Simulation summary

LAK on r²SCAN geometries run on amorphous InGaZnO4 of low density (4.75 g/cm³), In atom (bonded to 5 O; 3.10 Å from the defect) at interstitial H (charge -1; as H on metal; nearest metals Ga at 1.6 Å, In at 2.9 Å, Zn at 2.9 Å, In at 3.1 Å and Zn at 3.1 Å) (remark: such values missed their lab check, which had only other elements; a learned potential made the glass; the structure isn't a minimum in HSE06; usually not the lowest form at this charge; includes a lasting rearrangement of the glass) finished: quadrupole coupling C_Q of ¹¹⁵In = 200 MHz